Calculations on thermal atomic layer deposition of Rh on Rh(211) using [RhCl(CO)₂]2 and B₂H₆ (doses: 10 Pa for 2 s then 100 Pa for 10 s, with 5 s purges) with a mean-field microkinetic model on rev-vdW-DF2 (worse than guessing on published processes) (remark: this model missed its lab check; every site acts as a step edge in the model; the model has no sink for the precursor's carbon, so any that stays limits growth; saturation is unsure, as dense layers rebuild the surface; by-products leave only because the model's crowding weakens their binding; unlimited, CVD-like growth from an endless supply of gas) yield a net Rh growth per cycle (300 °C) of 180 atoms/nm² and a net Rh growth per cycle (400 °C) of 3300 atoms/nm².
Calculations on an O atom (of a hydroxyl; neighbours Zn at 1.96 Å (which has 3 O), Zn at 2.13 Å (4 O), Zn at 2.25 Å (4 O); H at 0.984 Å; 0.98 Å from the defect) at an O vacancy holding two H (charge +2; as one H on metal and a hydroxyl; the missing O was bonded to 1 Ga and 2 Zn; nearest metals Ga at 1.7 Å, Zn at 2.1 Å, Zn at 2.1 Å, Zn at 2.9 Å and Zn at 3.8 Å) in amorphous Ga-Zn-O with Ga:Zn = 1:1 with HSE06 ΔSCF on r2SCAN geometries (remark: a learned potential made the glass; without the cell's charged background, about 0.2 eV higher per unit of positive charge) yield a core-level O 1s binding-energy shift (relative to its element's mean in the defect-free film) of 1.71 eV.
Calculations on nitrogen on the oxygen site near the interface of a-HfO₂ on a-InGaZn₄O₇ (0.8 Å into the amorphous InGaZn4O7 from interface 2, at a site bonded to 1 Hf + 1 In + 2 Zn) with TASK (remark: one site in one model; includes a wider rearrangement of the stack; not converged with the cell's size; the same calculation in HSE06 missed its lab check) yield an effective correlation energy U (charge +4) of 0.93 eV, an effective correlation energy U (charge +3) of -0.28 eV, an effective correlation energy U (charge +2) of 0.41 eV and an effective correlation energy U (charge +1) of -0.53 eV.
With r2SCAN+rVV10, we obtain for the reaction TaCl5 → TaCl4* + Cl* (dissociative adsorption) on bare Si(100), with buckled dimers (p(2×2)) (1.18 nm² cell) (remark: not checked against measurements) an adsorption energy before reaction (negative if bound) of -1.30 eV, a reaction energy (from the separated reactants to the product) of -2.41 eV and a reaction energy (from the separated reactants to the product, at the best site found) of -2.46 eV.
With transition-state theory on r2SCAN+rVV10, we obtain for an isolated Ge adatom on W(100) (remark: this method missed its lab check on barriers; the slab's magnetism may be an artefact; the prefactor is assumed, and may be tenfold off) a rate per path of exchange with a surface atom (25 °C) of 2.5e-27 s⁻¹, a rate per path of exchange with a surface atom (100 °C) of 2e-19 s⁻¹, a rate per path of exchange with a surface atom (250 °C) of 2.1e-10 s⁻¹ and a rate per path of exchange with a surface atom (400 °C) of 2.1e-05 s⁻¹.
With r2SCAN ΔSCF, we obtain for Cl on O's site next to Mg on Zr's site in monoclinic ZrO2 (P21/c) (charge -1, on the O site with 3 Zr at 2.05 to 2.16 Å, atom: Cl with 1 Mg at 2.32 Å, 2 Zr at 2.46 to 2.54 Å and 6 O at 2.70 to 2.96 Å, part of the defect) (remark: such values missed their lab check, which had only other elements) a core-level Cl 2p binding-energy shift (relative to Cl on O's site at charge +1) of -0.67 eV, an initial-state part of the Cl 2p shift (relative to Cl on O's site at charge +1) of -0.78 eV and a final-state (screening) part of the Cl 2p shift (relative to Cl on O's site at charge +1) of 0.11 eV.
Calculations on an intermediate of the gas-phase ligand exchange Ta((CH3)3CN)(N(CH3)2)3 + SiH2I2 → Ta((CH3)3CN)(N(CH3)2)2I + SiH2IN(CH3)2 (singlet, with both the old and the new bonds) with PW6B95-D3(BJ)//ωB97X-D3(BJ) (remark: not checked against measurements) yield an enthalpy at 298 K relative to the separated reactants of -45.9 kJ/mol.
With r²SCAN, we obtain for CdS (P63mc) (wurtzite structure, in tension along [2-1-10], other stresses relaxed) a true tensile stress (at 20% tensile strain) of 6.03 GPa, a true tensile stress (at 20.6% tensile strain) of 5.98 GPa and a true tensile stress (at 21.2% tensile strain) of 5.64 GPa.